DFT results

Formula	Symmetry	System	Functional	Remark	Result	experiment
CuZnAs	P6_3mc	-	DFT-r2SCAN	-	atomic volume 17.8 Å³ per atom	-
Zn3SeTe2	C222	-1.5% biaxial strain in the (001) plane	DFT-HSE06	-	conduction-band effective mass 0.10 m₀	-
BaGa2P2O7	R32	-	DFT-HSE06	doubtful: the cell's symmetry or starting geometry may have kept it from a lower structure	conduction-band effective mass 1.66 m₀	-
TiCu3Al8	C222	-	DFT-r2SCAN	-	electronic density of states near the Fermi level (within about 0.4 eV) 0.372 states/eV per atom	-
post-perovskite Fe2O3	Cmcm	biaxially strained by -2.4% in the (001) plane	DFT-r2SCAN	-	net magnetization 1.96 μ_B/atom	unstrained Fe2O3 (γ, spinel with vacant octahedral sites, Fd-3m): saturation moment per atom 0.495 μB (per Fe8/3O4 formula unit)
Pb3Ge7	I-4m2	-	DFT-PBEsol	-	atomic volume 27.6 Å³ per atom	-
PdGeSe4	P2/m	-	rev-vdW-DF2	-	electronic density of states near the Fermi level (within about 0.2 eV) 0.291 states/eV per atom	-
Ca2AsH	P4/nmm	-	PET-OMat-S (machine-learned potential)	without LO-TO splitting	highest-frequency Γ mode without LO–TO splitting 1061 cm⁻¹	-